Nb2Ti3V4 (P-3m1) by SevenNet-l3i5 (machine-learned potential) (remark: doubtful: it relaxed to a cell whose proportions differ from the given one's by over 8%) => formation energy from the elements 0.01 eV/atom
ZrGeO4 (Cmmm) by DFT (LDA) => formation energy from the elements -2.84 eV/atom
Pt5Ni (P4/mmm), spins ferromagnetic by DFT (r2SCAN) (remark: doubtful) => formation energy from the elements -0.06 eV/atom
Pt7NiGe4 (No. 12) by SevenNet-l3i5 (machine-learned potential) => formation energy from the elements -0.36 eV/atom
Ta2NbB4 (No. 71) by MS-B86bl (remark: doubtful: it includes the strain energy of another functional's geometry) => formation energy from the elements -0.78 eV/atom
SrMgZn2In2 (No. 164) by hybrid DFT (HSE06) => formation energy from the elements -0.25 eV/atom
Al4W2Mo3 (No. 164) by hybrid DFT (HSE06) (remark: doubtful: it includes the strain energy of another functional's geometry) => formation energy from the elements 0.09 eV/atom
LiZrRhSi (No. 216) by MACE-MPA-0+D3(BJ) (machine-learned potential) => formation energy from the elements -0.86 eV/atom
Na2BaBe2F8 (No. 166) by DFT-PBEsol => formation energy from the elements -3.24 eV/atom
ThPb (No. 221) by PBEsol+SOC => formation energy from the elements -0.30 eV/atom
Sc2Ti2BiSb (No. 107) by PET-MAD-S 1.6 (machine-learned potential) => formation energy from the elements -0.64 eV/atom
Ga5PAs4 (No. 44) by DFT (LDA) (remark: doubtful: it includes the strain energy of another functional's geometry) => formation energy from the elements -0.33 eV/atom